Computed values

* Ti$_{3}$MoN$_{2}$ (titanium molybdenum nitride) (space group Pc, no. 7): DFT (PBE) electronic DOS in a window of about ±0.4 eV centered on the Fermi energy 0.587 states/eV per atom, energy relative to the Imm2 ordering -12.55 meV atom⁻¹
* TiTaNb2Co8 (space group R3m), +3% biaxial strain in the (0001) plane: TPSS electronic DOS in a window of about ±0.4 eV centered on the Fermi energy 1.529 states/eV per atom
* CuO2 (space group Fd-3m): DFT (PBE) electronic DOS in a window of about ±0.4 eV centered on the Fermi energy 0.775 states/eV per atom, spin polarization near the Fermi level 61.26 %, maximum atom-resolved spin moment 0.316 Bohr magnetons
* WMo$_{3}$N$_{4}$ (tungsten molybdenum nitride) (space group P2/m, no. 10): AM05 (remark: doubtful: the cells may differ in a second way, such as a distortion that only some of them made, so their differences needn't come from the stated change) electronic DOS in a window of about ±0.4 eV centered on the Fermi energy 0.454 states/eV per atom, energy relative to the P63mc ordering 6.910 meV atom⁻¹
* NbW$_{2}$MoSi$_{8}$ (niobium tungsten molybdenum silicide) (space group Cmmm, no. 65), biaxially strained by +3% in the (100) plane: SCAN (remark: doubtful: the average over energy may be far from the value at the Fermi level itself, and can even change the other way) electronic DOS in a window of about ±0.4 eV centered on the Fermi energy 0.238 states/eV per atom
* TaNbSSe$_{3}$ (space group P3m1, no. 156): DFT (r2SCAN) (remark: doubtful) electronic DOS in a window of about ±0.4 eV centered on the Fermi energy 0.655 states/eV per atom
* TiRuIr$_{2}$O$_{8}$ (titanium ruthenium iridium oxide) (space group Cmm2, no. 35), ε_[010] = +1.6%, uniaxial: DFT (PBE) electronic DOS in a window of about ±0.4 eV centered on the Fermi energy 0.507 states/eV per atom, strain energy 3.056 meV atom⁻¹, uniaxial stress (tension positive) 5.793 GPa
* NbTa$_{2}$MoS$_{8}$ (niobium tantalum molybdenum sulfide) (space group P$\bar{6}$m2, no. 187): PBE+D3(BJ) (remark: doubtful) electronic DOS in a window of about ±0.4 eV centered on the Fermi energy 0.491 states/eV per atom
* CoGe$_{2}$ (cobalt germanide) (space group Cmce, no. 64), +1% (001) biaxial strain, out-of-plane dimension fixed: LDA (VWN) electronic DOS in a window of about ±0.4 eV centered on the Fermi energy 0.436 states/eV per atom
* CoAuAl (space group Pm), at 2.5 GPa: DFT (LDA) electronic DOS in a window of about ±0.4 eV centered on the Fermi energy 0.932 states/eV per atom, spin polarization near the Fermi level -48.58 %, maximum atom-resolved spin moment 1.015 Bohr magnetons
* TaNb2Ru9 (space group Cmmm), +0.8% biaxial strain in the (100) plane: DFT (PBEsol) electronic DOS in a window of about ±0.4 eV centered on the Fermi energy 1.133 states/eV per atom, strain energy 2.941 meV atom⁻¹, mean in-plane stress σ$_{∥}$ (positive = tensile) 4.478 GPa
* ZnMn$_{2}$Te$_{4}$ (zinc manganese telluride) (space group Fd$\bar{3}$m, no. 227), biaxially strained by +0.8% in the (110) plane: DFT (PBE) electronic DOS in a window of about ±0.4 eV centered on the Fermi energy 0.472 states/eV per atom, spin polarization near the Fermi level 44.95 %, maximum atom-resolved spin moment 3.699 Bohr magnetons, strain energy 0.579 meV atom⁻¹, mean in-plane stress σ$_{∥}$ (positive = tensile) 0.600 GPa